Calculated properties

DFT (r2SCAN) run on rock-salt yttrium nitride, (001)-oriented surface, d_slab = 7.3 Å finished: specific surface energy = 1.16 J/m2
PET-OMAD-S (machine-learned potential) run on Al5PAs3Sb (Cm), (010) surface, 6.1 Å film finished: specific surface energy = 0.79 J/m2